Calculated properties

Task: estimate the RPBE result for Al diffusion along the Σ3 (112)[1-10] symmetric tilt grain boundary in bcc Mo (remark: the same calculation in r2SCAN missed its lab check).
Answer: migration barrier of the pair of substitutional Al and a vacancy on Mo sites (along [1-10]) 1.36 eV and migration barrier of the pair of substitutional Al and a vacancy on Mo sites (along [11-1]) 1.14 eV